DFT results

Th3U2Pd2Pt13 (No. 123)
functional: GGA-PBEsol
PBEsol band gap excluding f states (at the Hubbard-I valence): 0.0 eV

EuHf(BO3)2 (No. 148)
functional: GGA-PBEsol
PBEsol band gap excluding f states (at the Hubbard-I valence): 5.1 eV

SmAg4In (No. 216)
functional: GGA-PBEsol
PBEsol band gap excluding f states (at the Hubbard-I valence): 0.0 eV

Nd4Sb3 (No. 220)
functional: GGA-PBEsol
PBEsol band gap excluding f states (at the Hubbard-I valence): 0.0 eV